First-principles data

Calculations on NaHSe (sodium hydroselenide) (P2_1/m, No. 11) with PBEsol yield a volume of 18.8 Å3/atom.